Simulation summary

We ran revPBE0 on CdSe$_{2}$Te$_{2}$Zn$_{3}$ in Cm (+2.4% isotropic strain within the (001) plane) and found that its calculated electronic band gap is 2.08 eV.